{"formula": "monoclinic AgCu5Sn2 intermetallic", "sg": "Pm", "case": "+3% biaxial strain in the (100) plane", "xc": "MACE-MPA-0 (machine-learned potential)", "energy relative to the unstrained cell [meV/atom]": 10.40, "mean in-plane stress, positive in tension [GPa]": 3.522}